{"formula": "trigonal Cs₄Sn₃PbSb₄", "sg": "P3m1", "case": "(101̄0) in-plane biaxial strain of -2.4%", "xc": "GW (G0W0@r2SCAN)", "remark": "doubtful: the step to a band edge, which was taken from another method's bands, may not hold here", "calculated electronic band gap [eV]": 0.43}
{"formula": "rhombohedral Ag₂Cu₃Ge", "sg": "R3̄m", "xc": "PET-OMat-S (machine-learned potential)", "shear modulus (VRH average) [GPa]": 37.44, "Young's modulus (Voigt–Reuss–Hill average) [GPa]": 100.4, "stiffness matrix element C11 [GPa]": 148.9, "stiffness matrix element C12 [GPa]": 81.31, "stiffness matrix element C13 [GPa]": 75.86, "stiffness matrix element C33 [GPa]": 188.9}
{"formula": "In3NAs2", "sg": "P3m1", "case": "-3% uniaxial strain along [0001]", "xc": "DFT-PBEsol", "a-axis length [Å]": 4.066, "cell parameter along the c axis [Å]": 9.777, "crystallographic density Dx [g/cc]": 6.030, "avg. NN distance rNN [Å]": 2.389, "shortest bond length from As to its first coordination sphere [Å]": 2.548, "distance from As to its farthest first-shell neighbor [Å]": 2.599}
{"formula": "monoclinic Ta₄NbW", "sg": "C2/m", "case": "(010) in-plane biaxial strain of +0.8%", "xc": "DFT-r2SCAN", "a-axis length [Å]": 10.47, "cell parameter along the b axis [Å]": 3.239, "cell parameter along the c axis [Å]": 6.630, "crystallographic density Dx [g/cc]": 15.58, "avg. NN distance rNN [Å]": 2.805, "shortest bond length from Nb to its first coordination sphere [Å]": 2.838}
{"formula": "La2Si", "sg": "Cmcm", "xc": "DFT-r2SCAN", "mean atomic volume [Å³/atom]": 31.0}
{"formula": "alpha-stannous sulfide", "sg": "Pnma", "case": "(010) in-plane biaxial strain of -1.2%", "xc": "DFT-r2SCAN", "E_strained − E_unstrained [meV/atom]": 0.922, "mean in-plane stress (negative in compression) [GPa]": -0.457}
{"formula": "HfPbGe2O8", "sg": "P2/m", "case": "on the lattice of HfSnGe2O8", "xc": "DFT-HSE06", "calculated minimum vertical band gap [eV]": 2.581}
{"formula": "tetragonal CdY₂Ag", "sg": "P4/mmm", "xc": "MS2", "ΔHf [eV/atom]": -0.37}
{"formula": "cubic elemental tin", "sg": "Pm3̄n", "xc": "DFT-r2SCAN", "crystallographic density Dx [g/cc]": 7.079, "avg. NN distance rNN [Å]": 3.121, "a-axis length [Å]": 6.062, "d_avg (Sn site to first-shell neighbours) [Å]": 3.493, "experiment": "Sn (white tin, I41/amd): density 7.28 g/cm³ (293 K)"}
{"formula": "rhombohedral Hg₂Zn₃S₅", "sg": "R3m", "xc": "DFT-PBEsol", "remark": "doubtful", "mean κ_lat (T = 300 K) [W/(m·K)]": 1.520, "κL along the c axis at 300 K [W/(m·K)]": 0.446}
{"formula": "tetragonal ScInN₂", "sg": "I4₁/amd", "case": "P = 2.5 GPa", "xc": "DFT-r2SCAN", "a-axis length [Å]": 4.585, "cell parameter along the c axis [Å]": 9.102, "crystallographic density Dx [g/cc]": 6.520, "avg. NN distance rNN [Å]": 2.240, "shortest bond length from In to its first coordination sphere [Å]": 2.293, "distance from In to its farthest first-shell neighbor [Å]": 2.328}
{"formula": "B5P2As2Sb", "sg": "Imm2", "xc": "DFT-r2SCAN", "mean atomic volume [Å³/atom]": 13.6}